{"formula": "orthorhombic LuScAl2O6", "sg": "Pmc2_1, No. 26", "xc": "DD-r2SCANH with spin-orbit coupling", "lowest direct band-to-band transition energy minus band gap in DD-r2SCANH [eV]": 0.20}
{"formula": "monoclinic TlScGa2O6", "sg": "Cm, No. 8", "xc": "hybrid DFT (HSE06)", "V/N [Å³/atom]": 12.5}
{"formula": "Heusler MgNi2In", "sg": "Fm-3m, No. 225", "xc": "DFT (r2SCAN)", "net magnetization [μB/atom]": 0.00}
{"formula": "trigonal RbZr2Pd2As3", "sg": "P-3m1, No. 164", "xc": "DFT (r2SCAN)", "enthalpy of formation [eV/atom]": -0.87}
{"formula": "orthorhombic PbS (lead sulfide)", "sg": "Cmcm, No. 63", "xc": "DD-r2SCANH with spin-orbit coupling", "lowest direct band-to-band transition energy minus band gap in DD-r2SCANH [eV]": 0.00}
{"formula": "orthorhombic Ca2Pd2Cu", "sg": "Immm, No. 71", "xc": "DFT (r2SCAN)", "V/N [Å³/atom]": 20.5}
{"formula": "cubic ScPtAs", "sg": "F-43m, No. 216", "xc": "r2SCAN+D4", "net magnetization [μB/atom]": 0.00}
{"formula": "rhombohedral Be7GeN6", "sg": "R-3m, No. 166", "xc": "DFT (r2SCAN)", "net magnetization [μB/atom]": 0.00}
{"formula": "hexagonal LaNiCu4", "sg": "P-6m2, No. 187", "case": "element: Ni", "xc": "DFT (r2SCAN)", "mean screening shift of the Ni 2p3/2 core level [eV]": -0.21}
{"formula": "tetragonal Li5InO4", "sg": "I-42m, No. 121", "xc": "r2SCAN+rVV10", "enthalpy of formation [eV/atom]": -1.92}
{"formula": "tetragonal BaBiI", "sg": "P4/nmm, No. 129", "xc": "r2SCAN+rVV10", "V/N [Å³/atom]": 38.5}
{"formula": "cubic VRuAs", "sg": "F-43m, No. 216", "xc": "DFT-PBEsol", "calculated direct gap Eg^dir [eV]": 1.14}